DFT results

GaHO₄Te in P2₁/m
functional: vdW-DF-cx
crystallographic density D_x: 5.39 g/cm³
formation energy with respect to competing phases: 33 meV/atom

MgAgAs-type HoPdSb
functional: r2SCAN meta-GGA
crystallographic density D_x: 9.34 g/cm³
formation energy with respect to competing phases: -159 meV/atom

AlCaGeN₃ in Cc
functional: r2SCAN meta-GGA
crystallographic density D_x: 4.02 g/cm³
formation energy with respect to competing phases: 150 meV/atom
cohesion energy: 4.93 eV atom⁻¹

Al₉BaFe₂ in P6/mmm
functional: r2SCAN meta-GGA
crystallographic density D_x: 3.76 g/cm³
formation energy with respect to competing phases: -11 meV/atom
cohesion energy: 3.91 eV atom⁻¹
DOS(E_F): 0.46 per eV per atom
experiment: density = 3.64 g/cm³ (single crystal, measured density)

Bi2SiO5 in Cmc21
functional: r2SCAN meta-GGA
crystallographic density D_x: 7.82 g/cm³
formation energy with respect to competing phases: 11 meV/atom
cohesion energy: 4.89 eV atom⁻¹

Cd₂O₇Rh₂ in Fd3̄m
functional: r2SCAN meta-GGA
crystallographic density D_x: 7.05 g/cm³
formation energy with respect to competing phases: 26 meV/atom
cohesion energy: 3.95 eV atom⁻¹
DOS(E_F): 0.54 per eV per atom

HgS₂Sr in R3̄m
functional: r2SCAN meta-GGA
crystallographic density D_x: 4.32 g/cm³
formation energy with respect to competing phases: 67 meV/atom
cohesion energy: 3.34 eV atom⁻¹

Co₃IO₁₂Sr₄ in R3̄
functional: r²SCAN+U
crystallographic density D_x: 5.70 g/cm³
formation energy with respect to competing phases: 64 meV/atom

Hf₂N₂P in P6₃/mmc
functional: r2SCAN meta-GGA
crystallographic density D_x: 9.54 g/cm³
formation energy with respect to competing phases: 103 meV/atom
cohesion energy: 6.65 eV atom⁻¹
DOS(E_F): 0.30 per eV per atom

Ca₂N₃Ta in Cmc2₁
functional: r2SCAN meta-GGA
crystallographic density D_x: 5.18 g/cm³
formation energy with respect to competing phases: -137 meV/atom
cohesion energy: 5.89 eV atom⁻¹

Ba15Ru3O19 in Pmmm
functional: r2SCAN meta-GGA
crystallographic density D_x: 6.25 g/cm³
cohesion energy: 5.28 eV atom⁻¹
DOS(E_F): 0.067 per eV per atom

TeSe4 in Cc
functional: r²SCAN+rVV10
crystallographic density D_x: 4.56 g/cm³
formation energy with respect to competing phases: 116 meV/atom
cohesion energy: 2.54 eV atom⁻¹

Al₂BO₆Sc in Pnma
functional: r2SCAN meta-GGA
crystallographic density D_x: 3.76 g/cm³
formation energy with respect to competing phases: 33 meV/atom
cohesion energy: 6.70 eV atom⁻¹

AsNiZn in P4/nmm
functional: r2SCAN meta-GGA
crystallographic density D_x: 7.69 g/cm³
formation energy with respect to competing phases: 21 meV/atom
cohesion energy: 3.24 eV atom⁻¹
DOS(E_F): 0.42 per eV per atom

R-Nb₂O₅
functional: r2SCAN meta-GGA
crystallographic density D_x: 4.49 g/cm³
formation energy with respect to competing phases: 9 meV/atom
cohesion energy: 6.73 eV atom⁻¹
experiment: Nb2O5 (phase not stated): density = 4.47 g/cm³, cohesive energy = 6.79 eV per atom

AlO₆Sm₃ in R3̄
functional: r²SCAN+rVV10
crystallographic density D_x: 6.88 g/cm³
formation energy with respect to competing phases: 109 meV/atom